At the PET-OMat-S (machine-learned potential) level, ZrZnO3 (R-3) shows a mean atomic volume of 12.0 Å3/atom.